First-principles data

compound & symmetry & theory & volume [A^3/atom] \\
\hline
Sc6AsN5 & P31m & HSE06 & 15.8 \\